Q: What does r2SCAN meta-GGA give for interstitial Ni in amorphous MgSiO3 (0 charge state, average over supercells) (remark: a learned potential made the glass)?
A: The Q_Bader(Ni) at the initial minimum of the migration path is -0.06 e, the total magnetic moment in the initial state of migration is 0.0 μB, the nearest-neighbor distance of Ni in the initial state of migration is 1.85 Å and the strain energy of the glass in the initial state of migration is 0.65 eV.

Q: What does r2SCAN meta-GGA give for interstitial Ni in amorphous Ta2O5 (total cell charge +2, mean over cells of the lowest-energy site) (remark: a learned potential made the glass)?
A: The net Bader charge of Ni is 1.35 e and the N↑ − N↓ is 2 μB.